Q: What does PBEsol give for the surface step with line direction [-12-10] on the (10-10) plane of Co (cobalt) (P63/mmc, No. 194) (vicinal surface: (40-41), unreconstructed, step height: one layer, terrace width: 15.8 Å, terrace termination: short d12, edge termination: lowest PBEsol energy, min. CN: 8 (Co), site average: Co atoms with CN 10, r_cut = 2.92 Å)?
A: The z − z_bulk (z along the outward normal of the vicinal surface) is 0.02 angstrom, the average change from bulk in the lengths of bonds to neighboring atoms is -0.2 %, the occupied d-band center relative to the Fermi level is -2.10 eV and the atomic moment μat is 1.65 Bohr magnetons.

Task: estimate the PBEsol result for the [11-2]-oriented open step edge on the (111) face of NiSi2 (nickel disilicide) (fluorite phase, 8-coordinate Si atom (bond cutoff 2.80 Å) on the unreconstructed (597) vicinal surface, stoichiometric steps one trilayer high, 13.3 Å wide terraces capped by a full Si–Ni–Si trilayer, edge termination favoured by PBEsol at midpoint chemical potentials, with minimum coordination 5 at Si).
Answer: z − z_bulk (z along the outward normal of the vicinal surface) 0.20 angstrom and average change from bulk in the lengths of bonds to neighboring atoms 1.5 %

Q: What does r2SCAN give for the (111) surface of CoAl (Pm-3m) (16.3 Å slab, relaxed in the 1×1 cell, cut between atomic planes 0.81 Å apart, with Al outermost on one side and Co on the other, on the side cut with Co outermost, for the Co atom 1.46 Å below the outermost atom)?
A: The atomic displacement along the outward surface normal from the bulk-truncated position is 0.01 angstrom, the lateral displacement relative to the bulk-terminated position is 0.00 angstrom, the QTAIM atomic charge is -1.54 e and the closest Co-Al contact is 2.428 angstrom.

Q: What does r2SCAN give for the (111) facet of AlN (aluminum nitride) (F-43m, No. 216) (slab thickness 20.2 Å, 1×1 cell, relaxed, interplanar spacing at the cleavage plane 1.89 Å, terminations Al and N, N side, N site at depth 2.34 Å from the outermost atom) (remark: may depend on the slab's thickness)?
A: The atomic displacement along the outward surface normal from the bulk-truncated position is -0.04 angstrom, the lateral displacement relative to the bulk-terminated position is 0.00 angstrom, the QTAIM atomic charge is -2.36 e, the closest N-Al contact is 1.874 angstrom and the atomic moment μat is 0.07 Bohr magnetons.

Task: estimate the PBEsol result for the surface step with line direction [1-12] on the (110) plane of Ir (iridium) (Fm-3m, No. 225) (unreconstructed monolayer-high step modeled by a (7 5 -1) vicinal slab with 6.6 Å terraces, at the Ir site having 10 neighbors within a radius of 3.25 Å).
Answer: z − z_bulk (z along the outward normal of the vicinal surface) 0.03 angstrom, average change from bulk in the lengths of bonds to neighboring atoms -0.4 % and occupied d-band center relative to the Fermi level -3.40 eV

Q: What does PBEsol give for a kink in a close-packed, triangular-microfaceted step of type B bounding the (111) terrace of Ni (nickel) (Fm-3m, No. 225) (stepped and kinked (9 11 5) surface, not reconstructed, inter-kink distance = 6.1 Å, terrace width = 7.1 Å, at the Ni site coordinated by 6 atoms within 2.94 Å)?
A: The z − z_bulk (z along the outward normal of the vicinal surface) is -0.15 angstrom, the average change from bulk in the lengths of bonds to neighboring atoms is -2.8 %, the occupied d-band center relative to the Fermi level is -1.63 eV and the atomic moment μat is 0.77 Bohr magnetons.

Q: What does r2SCAN give for the (0001) facet of AlCTi2 (P63/mmc, No. 194) (MAX-phase structure, 27.4 Å slab, relaxed in the 1×1 cell, cut between atomic planes 2.28 Å apart, with Ti outermost on one side and Al on the other, on the side cut with Ti outermost, for the Ti atom 2.27 Å below the outermost atom) (remark: r2SCAN probably overstates the clean faces' magnetism)?
A: The atomic displacement along the outward surface normal from the bulk-truncated position is -0.03 angstrom, the lateral displacement relative to the bulk-terminated position is 0.00 angstrom, the QTAIM atomic charge is 1.39 e, the closest Ti-C contact is 2.116 angstrom and the atomic moment μat is 0.04 Bohr magnetons.

Task: estimate the r2SCAN result for the (110) surface of BaTiO3 (P4mm) (tetragonal perovskite structure, 16.8 Å slab, relaxed in the 1×1 cell, a cut that shares one atomic plane's atoms between the two sides, with O outermost on both sides, for the outermost O atom) (remark: in r2SCAN the structure is unstable, or nearly so, even before it's strained; may depend on the slab's thickness).
Answer: atomic displacement along the outward surface normal from the bulk-truncated position -0.25 angstrom, lateral displacement relative to the bulk-terminated position 0.06 angstrom, QTAIM atomic charge -1.17 e and closest O-Ti contact 1.746 angstrom

Q: What does r2SCAN give for the (111) facet of GaAs (gallium arsenide) (F-43m, No. 216) (asymmetric 19.6 Å slab cleaved across an interlayer gap of 2.46 Å to expose gallium and arsenic faces, positions optimized in the 1×1 cell, arsenic face, As atom nearest the vacuum) (remark: may depend on the slab's thickness)?
A: The atomic displacement along the outward surface normal from the bulk-truncated position is -0.02 angstrom, the lateral displacement relative to the bulk-terminated position is 0.00 angstrom, the QTAIM atomic charge is -0.57 e, the closest As-Ga contact is 2.434 angstrom and the atomic moment μat is 0.29 Bohr magnetons.

Task: estimate the r2SCAN result for the (111) facet of AlP (aluminum phosphide) (F-43m, No. 216) (relaxed 1×1 slab with Al and P terminations, thickness 19.0 Å, interlayer spacing at the cut 2.37 Å, outermost Al of the Al-terminated surface) (remark: may depend on the slab's thickness).
Answer: atomic displacement along the outward surface normal from the bulk-truncated position -0.08 angstrom, lateral displacement relative to the bulk-terminated position 0.00 angstrom, QTAIM atomic charge 1.68 e, closest Al-P contact 2.339 angstrom and atomic moment μat 0.14 Bohr magnetons

Task: estimate the r2SCAN result for the (100) facet of AuCu (P4/mmm, No. 123) (L1_0 phase, relaxed (1×1) slab of 16.1 Å, cleavage between layers spaced 2.01 Å, both faces terminated by Cu and Au, the Au lying 2.02 Å under the top atom).
Answer: atomic displacement along the outward surface normal from the bulk-truncated position -0.02 angstrom, lateral displacement relative to the bulk-terminated position 0.00 angstrom, QTAIM atomic charge -0.32 e and closest Au-Cu contact 2.633 angstrom

Q: What does r2SCAN give for the (110) facet of BeCu (Pm-3m, No. 221) (outermost Cu atom of a 17.0 Å thick slab, relaxed 1×1 surface cell, cleaved between atomic planes spaced 1.89 Å apart, both surfaces Cu/Be-terminated)?
A: The atomic displacement along the outward surface normal from the bulk-truncated position is -0.04 angstrom, the lateral displacement relative to the bulk-terminated position is 0.00 angstrom, the QTAIM atomic charge is -1.37 e and the closest Cu-Be contact is 2.263 angstrom.

Task: estimate the r2SCAN result for the (111) facet of Nb (niobium) (Im-3m, No. 229) (16.2 Å thick slab, relaxed (1×1) surface cell, cleaved between planes 0.95 Å apart, topmost Nb atom) (remark: r2SCAN probably overstates the clean faces' magnetism).
Answer: atomic displacement along the outward surface normal from the bulk-truncated position -0.37 angstrom, lateral displacement relative to the bulk-terminated position 0.00 angstrom, QTAIM atomic charge -0.15 e, d_min(Nb-Nb) 2.571 angstrom and atomic moment μat 0.36 Bohr magnetons

Q: What does PBEsol give for a kink in a ledge lying along [1-10] on the (110) surface plane of Rh (rhodium metal) (Fm-3m, No. 225) (stepped and kinked (10 11 -2) surface, not reconstructed, inter-kink distance = 10.7 Å, terrace width = 9.9 Å, at the Rh site coordinated by 6 atoms within 3.20 Å)?
A: The z − z_bulk (z along the outward normal of the vicinal surface) is -0.16 angstrom, the average change from bulk in the lengths of bonds to neighboring atoms is -2.9 % and the occupied d-band center relative to the Fermi level is -2.22 eV.

Q: What does r2SCAN give for the (111) facet of LiF (lithium fluoride) (Fm-3m, No. 225) (F termination, Li site 0.95 Å deeper than the outermost atom, 16.1 Å slab with Li-terminated back face, cleaved at a 1.15 Å interplanar gap, geometry optimized with 1×1 periodicity) (remark: a lower structure may be missing; may depend on the slab's thickness)?
A: The atomic displacement along the outward surface normal from the bulk-truncated position is 0.07 angstrom, the lateral displacement relative to the bulk-terminated position is 0.00 angstrom, the QTAIM atomic charge is 0.91 e, the closest Li-F contact is 1.884 angstrom and the atomic moment μat is 0.00 Bohr magnetons.

Q: What does r2SCAN give for the (101) surface of Ti2N (P42/mnm) (anti-rutile-type structure, 15.5 Å slab, relaxed in the 1×1 cell, cut between atomic planes 1.05 Å apart, with Ti outermost on both sides, for the Ti atom 1.31 Å below the outermost atom) (remark: r2SCAN probably overstates the clean faces' magnetism)?
A: The atomic displacement along the outward surface normal from the bulk-truncated position is 0.03 angstrom, the lateral displacement relative to the bulk-terminated position is 0.06 angstrom, the QTAIM atomic charge is 1.12 e, the closest Ti-N contact is 2.034 angstrom and the atomic moment μat is 0.15 Bohr magnetons.

Q: What does r2SCAN give for the (101) surface of HfO2 (P21/c) (baddeleyite structure, axes a < b < c, β = 100°, 16.8 Å slab, relaxed in the 1×1 cell, cut between atomic planes 1.10 Å apart, with O outermost on both sides, for the O atom 0.21 Å below the outermost atom)?
A: The atomic displacement along the outward surface normal from the bulk-truncated position is -0.03 angstrom, the lateral displacement relative to the bulk-terminated position is 0.18 angstrom, the QTAIM atomic charge is -1.32 e and the closest O-Hf contact is 2.039 angstrom.

Task: estimate the r2SCAN result for the (111) facet of AuCu3 (Pm-3m, No. 221) (Cu₃Au-type (L1₂) slab, 17.2 Å thick, 1×1 lateral cell, relaxed, interlayer spacing at the cut 2.16 Å, Cu and Au both in the top layer on each side, Cu atom at a depth of 0.11 Å below the top atom).
Answer: atomic displacement along the outward surface normal from the bulk-truncated position -0.06 angstrom, lateral displacement relative to the bulk-terminated position 0.05 angstrom, QTAIM atomic charge 0.15 e and d_min(Cu-Cu) 2.557 angstrom

Q: What does r2SCAN give for the (100) facet of RuO2 (ruthenium(IV) oxide) (P42/mnm, No. 136) (rutile structure, 17.9 Å thick slab, O-terminated on both sides, relaxed in a (1×1) surface cell, cleaved between atomic planes 0.50 Å apart, O atom 2.32 Å below the topmost atom)?
A: The atomic displacement along the outward surface normal from the bulk-truncated position is 0.01 angstrom, the lateral displacement relative to the bulk-terminated position is 0.01 angstrom, the QTAIM atomic charge is -0.89 e and the closest O-Ru contact is 1.885 angstrom.

Task: estimate the PBEsol result for the close-packed ledge of type B (triangular microfacet) on the (111) surface, Ti-terminated, of TiN (titanium nitride) (Fm-3m, No. 225) ((331) vicinal surface, unreconstructed, single-layer step, terrace 6.0 Å, lowest-energy edge termination in PBEsol at midway chemical potentials, lowest-coordinated atom Ti with 3 neighbours, +0.67 N per period w.r.t. bulk and terraces, for Ti with coordination 4 within 2.53 Å).
Answer: z − z_bulk (z along the outward normal of the vicinal surface) -0.06 angstrom, average change from bulk in the lengths of bonds to neighboring atoms -2.1 % and occupied d-band center relative to the Fermi level -2.94 eV

Task: estimate the r2SCAN result for the (111) facet of Ga2O3 (gallium(III) oxide) (C2/m, No. 12) (β-gallia-type structure, axes b < c < a, β = 104°, 17.9 Å slab, relaxed in the 1×1 cell, cut between atomic planes 1.16 Å apart, with O outermost on both sides, on one of the slab's two faces, for the O atom 0.15 Å below the outermost atom) (remark: a lower structure may be missing).
Answer: atomic displacement along the outward surface normal from the bulk-truncated position -0.02 angstrom, lateral displacement relative to the bulk-terminated position 0.06 angstrom, QTAIM atomic charge -1.23 e and closest O-Ga contact 1.781 angstrom

Q: What does PBEsol give for a kink in a ledge lying along [1-11] on the (110) surface plane of Ta (tantalum) (Im-3m, No. 229) (stepped and kinked (11 7 -2) surface, not reconstructed, inter-kink distance = 7.6 Å, terrace width = 9.0 Å, at the Ta site coordinated by 9 atoms within 3.41 Å)?
A: The z − z_bulk (z along the outward normal of the vicinal surface) is -0.21 angstrom, the average change from bulk in the lengths of bonds to neighboring atoms is -2.5 % and the occupied d-band center relative to the Fermi level is -1.60 eV.

Q: What does r2SCAN give for the (01-12) surface of SiO2 (P3121) (α-quartz structure, 16.0 Å slab, relaxed in the 1×1 cell, cut between atomic planes 0.23 Å apart, with O outermost on one side and Si on the other, on the side cut with Si outermost, for the Si atom 0.68 Å below the outermost atom) (remark: a lower magnetic state may have been missed; may depend on the slab's thickness; the slab may have begun to change phase, so it may depend on the thickness; the clean faces are a reconstruction, which may need heat to form; the indices depend on the axes' setting, which may be turned 180° about c from the usual one)?
A: The atomic displacement along the outward surface normal from the bulk-truncated position is 0.41 angstrom, the lateral displacement relative to the bulk-terminated position is 1.32 angstrom, the QTAIM atomic charge is 3.21 e and the closest Si-O contact is 1.64 angstrom.

Q: What does r2SCAN give for the (10-10) facet of Al3Pd2 (P-3m1, No. 164) (D513 structure, 18.2 Å slab, relaxed in the 1×1 cell, cut between atomic planes 1.22 Å apart, with Al outermost on one side and Pd and Al on the other, on the side cut with Al outermost, for the Al atom 1.26 Å below the outermost atom)?
A: The atomic displacement along the outward surface normal from the bulk-truncated position is -0.11 angstrom, the lateral displacement relative to the bulk-terminated position is 0.07 angstrom, the QTAIM atomic charge is 1.50 e and the closest Al-Pd contact is 2.531 angstrom.